First-principles data

At the r²SCAN with spin–orbit coupling level, La2ReO5 (I4/m) (remark: The undoped crystal's own electrons and holes change the coefficient by 10 μV/K or more up to 10¹⁹ per cm³ at 900 K, and the second set's often at heavier doping and lower temperature too. Those values hang on the gap, and on giving electrons and holes the same relaxation time. r2SCAN usually makes a gap too narrow. HSE06 gives these bands a gap of 1.98 eV) shows a number density of carriers of each sign without doping at 600 K of 2.1e+16 cm⁻³ and a number density of carriers of each sign without doping at 900 K of 1.3e+18 cm⁻³.

According to r²SCAN with spin–orbit coupling, CuAu-ordered Ga2AsP has an undoped Seebeck coefficient at 900 K in the density-of-states scattering model of -183 μV/K.

At the DFT-r2SCAN level, GeAs2O7 (P-1) (at 300 K) shows a median group speed of heat-carrying modes in the direction of poorest heat conduction of 1.8 km s⁻¹ and a median lifetime of phonons carrying heat along the worst-conducting direction of 13 ps.

At the DFT-r2SCAN level, BaBi2O6 (Fddd) shows an average phonon frequency of the Ba atoms of 89 cm-1, an average phonon frequency of the Bi atoms of 150 cm-1 and an average phonon frequency of the O atoms of 389 cm-1.

At the DFT-r2SCAN level, Ca3ScRhO6 (R-3c) (at 300 K) shows a lattice thermal conductivity (kL) of 4.9 W/m·K, an isotopically pure κph of 4.9 W/m·K, a phonon thermal conductivity for a grain size of 100 nm of 4.1 W/m·K, a lattice thermal diffusivity αL of 1.8 mm²/s, a CV of 2.73 MJ/(m³ K) and a Cv-weighted anharmonic phonon linewidth as % of frequency of 2.2.

According to DFT-r2SCAN, LiMoS2 (P-1, No. 2) has a hole–LO-phonon Fröhlich coupling αh of 1.52, a polaron binding energy Ep (holes) of 67 meV, a h⁺ polaron eff. mass of 7.3 mₑ and an effective LO phonon energy ħω_LO of 42 meV.

At the DFT-r2SCAN level, brannerite-type MgV2O6 shows a strongest IR peak position of 536 cm-1, a maximum IR mode intensity of 4733 km/mol, an infrared intensity sum of 10915 km/mol and a highest polar longitudinal optical phonon frequency of 1014 cm-1.

At the DFT-r2SCAN level, Ta2S (Pbcm, No. 57) (at 600 K) shows a median mean free path (MFP) of heat-conducting phonons of 25 nm, a median velocity of the phonons responsible for heat conduction of 2.1 km s⁻¹ and a median relaxation time of heat-carrying phonons of 12 ps.

According to r²SCAN with spin–orbit coupling, MoP2 (Cmc21, No. 36) (remark: The undoped crystal's own electrons and holes change the coefficient by 10 μV/K or more up to 10²¹ per cm³ at 300 K, up to 10²¹ at 600 K and up to 10²¹ at 900 K, and the second set's often at heavier doping and lower temperature too. Those values, of which some even have their sign reversed, hang on the overlap, and on giving electrons and holes the same relaxation time. r2SCAN can close a real gap. HSE06 gives these bands no gap) has an undoped Seebeck coefficient at room temperature in the density-of-states scattering model of 1 μV/K, an undoped Seebeck coefficient at 600 K in the density-of-states scattering model of -21 μV/K and an undoped Seebeck coefficient at 900 K in the density-of-states scattering model of -41 μV/K.

According to DFT-r2SCAN, double perovskite Ba2ErSbO6 (remark: without LO-TO splitting) has an ω_max(Γ) of 764 cm-1.

According to DFT-r2SCAN, PbGa2O4 (Ama2) has a phonon free energy at 50 K of 61 meV per atom, a phonon free energy at 100 K of 58 meV per atom, a phonon free energy at 200 K of 45 meV per atom, a phonon free energy at 298 K of 24 meV per atom, a phonon free energy at 600 K of -78 meV per atom and a phonon free energy at 1000 K of -269 meV per atom.

At the DFT-r2SCAN level, Y3Rh3Ga8 (Immm, No. 71) shows a superconducting energy gap of 0.28 meV, a relative spread of the superconducting gap of 37 %, a London penetration length of 79 nm, a coherence length in the superconducting state of 170 nm, a phonon-enhanced Sommerfeld coefficient of 28 mJ/(K² mol of formula units) and a N_↑(EF) + N_↓(EF) of 0.54 per eV per atom.

According to HSE06 with spin–orbit coupling, holes in Ba3Y(BO3)3 (R-3) (remark: The holes are so heavy that they may hop rather than move in bands, which the calculation assumes) has a Seebeck coefficient at 900 K and a carrier concentration of 1e+18 cm⁻³ of 816 μV/K, a Seebeck coefficient at 900 K and a carrier concentration of 1e+19 cm⁻³ of 618 μV/K, a Seebeck coefficient at 900 K and a carrier concentration of 1e+20 cm⁻³ of 419 μV/K and a Seebeck coefficient at 900 K and a carrier concentration of 1e+21 cm⁻³ of 218 μV/K.

According to DFT-r2SCAN, Ta3AsP6O24 (R3, No. 146) has a largest linear electro-optic coefficient of 7.69 pm/V, a largest product of the cubed refractive index and the Pockels coefficient of 44.6 pm/V and a largest n³r divided by the dielectric constant along the field of 2.61 pm/V.

According to DFT-r2SCAN, Zr2TiNi4Sb4 (I-42m, No. 121) has a phonon free energy at 50 K of 33 meV per atom, a phonon free energy at 100 K of 30 meV per atom, a phonon free energy at 200 K of 14 meV per atom, a phonon free energy at 298 K of -14 meV per atom, a phonon free energy at 600 K of -140 meV per atom and a phonon free energy at 1000 K of -367 meV per atom.

At the DFT-r2SCAN level, Sr2(PO4)I (P21/c) shows a highest polar longitudinal optical phonon frequency of 1119 cm-1.

According to DFT-r2SCAN, CuAl2AsSe2 (I-4m2, No. 119) has a Cu root mean square displacement (1D RMSD) at 298 K of 0.130 Å, an Al root mean square displacement (1D RMSD) at 298 K of 0.093 Å, an As root mean square displacement (1D RMSD) at 298 K of 0.087 Å and a Se root mean square displacement (1D RMSD) at 298 K of 0.093 Å.

According to DFT-r2SCAN, YRhSi (Pnma, No. 62) has a total e–ph coupling constant of 0.39, a relative contribution of the three lowest phonon branches to λ of 23 %, a superconducting critical temperature Tc of 0.26 K, an anisotropic superconducting transition temperature of 0.30 K, a McMillan superconducting critical temperature of 0.30 K and a superconducting transition temperature from the Allen–Dynes formula of 0.30 K.

At the DFT-PBEsol level, Ni3Cu (R-3m, No. 166) shows a ρa(300 K) of 2.2 μΩ cm and a c-axis resistivity at room temperature of 2.5 μΩ cm.

At the HSE06 with spin–orbit coupling level, hole carriers in Rb3As (P63/mmc, No. 194) shows a Seebeck coefficient at 600 K and a carrier concentration of 1e+18 cm⁻³ of -259 μV/K, a Seebeck coefficient at 600 K and a carrier concentration of 1e+19 cm⁻³ of 134 μV/K, a Seebeck coefficient at 600 K and a carrier concentration of 1e+20 cm⁻³ of 375 μV/K and a Seebeck coefficient at 600 K and a carrier concentration of 1e+21 cm⁻³ of 188 μV/K.

At the r²SCAN with spin–orbit coupling level, Ba2SrGa2As4 (C2/m) (remark: The undoped crystal's own electrons and holes change the coefficient by 10 μV/K or more up to 10¹⁹ per cm³ at 300 K, up to 10²⁰ at 600 K and up to 10²⁰ at 900 K, and the second set's often at heavier doping and lower temperature too. Those values, of which some even have their sign reversed, hang on the gap, and on giving electrons and holes the same relaxation time. r2SCAN usually makes a gap too narrow. HSE06 gives these bands a gap of 0.44 eV) shows a number density of carriers of each sign without doping at room temperature of 8.5e+17 cm⁻³, a number density of carriers of each sign without doping at 600 K of 1.3e+19 cm⁻³ and a number density of carriers of each sign without doping at 900 K of 4.5e+19 cm⁻³.

At the DFT-r2SCAN level, Sc2MgGa2 (P4/mbm, No. 127) (remark: without LO-TO splitting) shows an ω_max(Γ) of 264 cm-1.

According to DFT-r2SCAN, Ba2CaCu2ZnO6 (P4/mmm) (at 300 K) has a median group speed of heat-carrying modes in the direction of poorest heat conduction of 2.4 km s⁻¹ and a median lifetime of phonons carrying heat along the worst-conducting direction of 23 ps.

According to r²SCAN and r²SCAN+rVV10, Tl2ZnI4 (P21) has a nb of 2.200, a refractive index n for polarisation along θ = 81° from z, φ = 0° from x of 2.224 and a refractive index n for polarisation along θ = 9° from z, φ = 180° from x of 2.255.